formula	symmetry	system	method	result
TiSeTe	P-6m2, no. 187	+3% biaxial strain in the (0001) plane	rev-vdW-DF2	DOS within ~0.2 eV of EF 0.607 states/eV per atom; strain energy Es 12.53 meV/atom; half-trace of the in-plane stress tensor (compression negative) 2.800 GPa
Pt3LaB	P6/mmm, no. 191	-1.6% biaxial strain in the (0001) plane	GGA-PBEsol	DOS within ~0.2 eV of EF 0.379 states/eV per atom; half-trace of the in-plane stress tensor (compression negative) -4.124 GPa
Hg2Cd	P6/mmm, no. 191	-	GGA-PBEsol	DOS within ~0.2 eV of EF 0.316 states/eV per atom; Drude plasma energy ħω_p averaged over directions 8.902 eV; ħω_p,ab 8.788 eV; Drude plasma energy ħω_p along the c axis 9.126 eV; orientationally averaged ρλ figure of merit 9.227 10⁻¹⁶ Ω m²; in-plane ρ0 × λ (⊥ c) 9.758 10⁻¹⁶ Ω m²
SnNi2MnS6	Cm, no. 8	+3% biaxial strain in the (001) plane, other dimensions held	LDA	DOS within ~0.2 eV of EF 0.543 states/eV per atom
NbPI	P-6m2	at 2 GPa	optB88-vdW	DOS within ~0.2 eV of EF 0.608 states/eV per atom
Zr2CdP2	P4mm	at 10 GPa	r²SCAN	DOS within ~0.2 eV of EF 0.533 states/eV per atom
Al2Sc2YAs5	R3m, no. 160	-	GGA-PBE	DOS within ~0.2 eV of EF 0.182 states/eV per atom
ordered Al0.75In0.25	I4/mmm, no. 139	+2% biaxial strain in the (001) plane, other dimensions held	LDA	DOS within ~0.2 eV of EF 0.444 states/eV per atom; average Fermi velocity 13.79 10⁵ m/s; strain energy Es 5.993 meV/atom; half-trace of the in-plane stress tensor (compression negative) 2.463 GPa